Crystal  Symmetry  Case  Method  Remark  Result
Al(C2H5)2(Cp)(ads) → Al(C2H5)(Cp)(ads) + C2H5(ads) on RuAl(110) with Al/Ru termination  -  -  rev-vdW-DF2  this method missed its lab check; an adsorbate's ring lies on the surface, and has nearly left its metal  intrinsic activation energy of the surface step, from the adsorbed reactant 0.09 eV
interstitial-type H defect near the boundary of non-crystalline La2O3 on non-crystalline HfO2  -  3.8 Å from interface 1 in a-HfO2, bonded to 1 O for q = +1 and to 2 Hf + 2 La for q = -1  hybrid DFT (HSE06)  one site in one model; its depth differs with its charge; this method missed its lab check  Fermi level above the amorphous La2O3 VBM at which charge states +1 and -1 have equal formation energy 3.01 eV; EC − Et (+1/-1, a-La2O3) 1.71 eV; Fermi level above the amorphous HfO2 VBM at which charge states +1 and -1 have equal formation energy 3.69 eV; EC − Et (+1/-1, a-HfO2) 1.87 eV
HfZrO4  Pc  Al on Zr's site next to Y on Hf's site, polar orthorhombic phase, Hf and Zr in alternate (001) planes, charge -2, atom: O with 1 Al at 1.86 Å, 1 Zr at 2.09 Å and 1 Y at 2.30 Å, 1.9 Å from the defect  PBEsol ΔSCF on r2SCAN geometries  such values missed their lab check  oxygen 1s core-electron binding energy minus its value at the same site in the defect-free lattice -0.69 eV; O 1s core-level binding energy shift relative to the average over O sites in the perfect crystal -0.91 eV
TiN(100) with each replaced N exchanged for 3 Cl, 2.8 per nm², starting from the bare surface  -  recoil ejection of Ti from the surface, out-of-plane outward kick to Ti, recoil energy 9.7 eV, surface bonds 1 Ti-N and 4 Ti-Cl, 0.48 Å below the highest atom, 0.71 nm² cell, T 0 K, one MD run  r2SCAN molecular dynamics  -  sphere-integrated magnetic moment on the Ti after 8.67 fs 1.21 μ_B; sphere-integrated magnetic moment on the Ti after 18.09 fs 1.49 μ_B; sphere-integrated magnetic moment on the Ti after 26.35 fs 1.69 μ_B; sphere-integrated magnetic moment on the Ti after 37.24 fs 1.85 μ_B; sphere-integrated magnetic moment on the Ti after 50.48 fs 2.02 μ_B; sphere-integrated magnetic moment on the Ti after 64.02 fs 2.19 μ_B
bixbyite In2O3  -  Zn-Zr pair (ZnIn–ZrIn), charge +1, spin 1/2, on the In site with 6 O at a mean 2.19 Å and the In site with 6 O at a mean 2.19 Å, about C1 symmetry, nucleus: In with 6 O at 2.14 to 2.27 Å, 2.27 Å from the atom with the most spin  DD-PBE0 on HSE06 geometries  -  CQ(¹¹⁵In) 171 MHz; site spin magnetisation (Voronoi-cell integration) -0.005 electrons
the aqueous cleavage of the Si-N bond of Si(NH2)2F-NHSiH3 (a cluster model of silicon nitride) by H3PO4  -  6 further explicit waters, etchant at 1 mol/L, associative path  ωB97M-V/SMD//B3LYP-D4  this method missed its lab check  G(reactant complex) − G(separated reactants) at 25 °C 13.1 kJ mol⁻¹; free energy of the Si–O bond-forming transition state TS1 relative to the isolated reactants at 25 °C 13.7 kJ mol⁻¹; relative free energy ΔG of the adduct IM1 at 25 °C (separated reactants taken as zero) -34.0 kJ mol⁻¹; Gibbs free energy of the second transition state (H transfer) relative to the separated reactants at 25 °C -23.5 kJ mol⁻¹; relative Gibbs energy of the adduct INT2 (25 °C, separated reactants as zero) -59.1 kJ mol⁻¹; relative Gibbs energy of the third transition state (Si-O bond formation, 25 °C, separated reactants = 0) -27.4 kJ mol⁻¹
reaction N2H4* → 2 NH2* on Ru(10-15) precovered with 1.8 PhEt per nm²  -  1.69 nm² cell, PhEt: ethylbenzene  RPBE//rev-vdW-DF2  the clean surface's cell may differ in width  transition-state energy relative to that on the clean surface, both referenced to the gas phase 0.84 eV
α-quartz SiO2(10-10) with 7.6 vicinal silanols per nm²  -  ordered monolayer of the aminosilane C8H21NSi (O-H* + R-SiMe2(NMe2) → O-SiMe2R* + HNMe2, R = butyl), 2.55 molecules/nm², 2 per cell  rev-vdW-DF2  this kind of calculation missed its lab check; such tilts were far too large  mean θ_tilt (tail axis to surface normal) 20 degrees